Calculated properties

AuScW2N4 in R-3m / r²SCAN / E_f: -0.80 eV/atom
Sc2TeSe in R3m / r2SCAN+rVV10 / theoretical energy band gap: 0.00 eV
BeAu2O4 in I4_1/amd / r2SCAN+rVV10 / E_f: -0.82 eV/atom
Co2AgTe(0001) in P-3m1 / r²SCAN / surface energy σ: 0.06 J m-2
Li2CuPO4 in Cmcm / HSE / theoretical energy band gap: 3.74 eV
CaGeN2 in I-42d / r²SCAN / theoretical density: 4.45 g/cm^3 / cohesive energy: 4.68 eV/atom
cadmium hydroxide chloride in P-3m1 / G0W0@r2SCAN / one-shot GW band gap: 4.44 eV
B3Se2S in P-3m1 / HSE / theoretical direct band gap: 3.46 eV
Ti12GeW2O32 in C2 / r2SCAN+rVV10 / volume: 10.4 Å³/atom
Ni3Sn8 in P4/mmm / r²SCAN (remark: with spin-orbit coupling) / decomposition energy ΔEd (compound minus competing phases): 41 meV per atom
RhSbP in P21/c / the study of doping limits (r2SCAN+rVV10, against HSE06's band edges) / Fermi-level limit for hole doping, measured upward from the top of the valence band: -0.87 eV / n-type pinning energy below the CBM: -0.74 eV
Li12Al13O26 in P1 / r²SCAN / theoretical density: 3.41 g/cm^3 / decomposition energy ΔEd (compound minus competing phases): 57 meV per atom / cohesive energy: 5.64 eV/atom
Sr2HfSe4(111) in Pbam / r2SCAN+rVV10 / surface energy σ: 0.62 J m-2
Ag2Al2Te3Se(110) in C2 / r2SCAN+rVV10 / electron affinity χ from a semilocal functional: 3.86 eV / IE (semilocal DFT): 5.49 eV
CsGa3Th3Te3 in P-31m / r2SCAN+rVV10 / volume: 33.4 Å³/atom
BeMnHfO4 in Pnma / r2SCAN+U / E_f: -3.00 eV/atom
Cd4Se3S in Pmn2_1, substitutional bromine on the selenium site / derived from HSE06, and from a hydrogen-like model (on r2SCAN's band mass), and from the study of a defect (r2SCAN, against HSE06's band edges) / formation energy of the ionized donor at the CBM: 0.49 eV
Cu6GaO8(10-1) in Immm / r2SCAN+U+rVV10 / surface energy σ: 1.65 J m-2
CaNb2O4 in Pbcm / r²SCAN / total magnetic moment per atom: 0.00 μ_B/atom
TlIn7N8 in P3m1 / r2SCAN+rVV10 / total magnetic moment per atom: 0.00 μ_B/atom
RaBON in R-3c / r2SCAN+D4 / bulk modulus B: 75 GPa
dicopper oxide(100) in C2/m / r2SCAN+U+rVV10 / surface energy σ: 0.81 J m-2
Ca3Si2Se6 in C2/m, (010) surface / r²SCAN / surface energy σ: 0.34 J m-2
Mn2Co2PdSb2 in P-4m2 / r²SCAN / theoretical density: 8.42 g/cm^3 / decomposition energy ΔEd (compound minus competing phases): 71 meV per atom / cohesive energy: 3.81 eV/atom / N(EF): 0.34 per eV per atom
Ca3Au in Pnma / r²SCAN / average energy of a set of vacancies: 1.07 eV
Ba16AgHf3O24(100) in P-1 / r²SCAN / surface energy σ: 0.79 J m-2
BN in P-6m2 / HSE / theoretical energy band gap: 5.00 eV [measured: BN (hexagonal, P63/mmc): band gap 6.0 eV]
BaAgPO4 in Pnma / HSE / theoretical energy band gap: 3.63 eV
MgBeGaF7 in P2_13 / HSE / E_f: -3.21 eV/atom
CrZr2VN4 in Imma / r²SCAN / E_f: -1.43 eV/atom
TmCu3I6 in P-31m, interstitial H / r2SCAN+rVV10, against HSE06's band edges / formation energy of H_i⁺ at the VBM relative to H2 gas: 1.10 eV
WMo7Re(001) in C2/m / r²SCAN (remark: on (001), next to Re) / ΔE‡_diss from H2O(g) (r²SCAN): 0.11 eV / Ea(H2O* dissociation, r2SCAN): 0.68 eV / TS energy for H2O bond scission calculated with the r2SCAN meta-GGA: 0.11 eV / r2SCAN final-state (FS) energy of H2O split into neighbouring adsorbates: -1.09 eV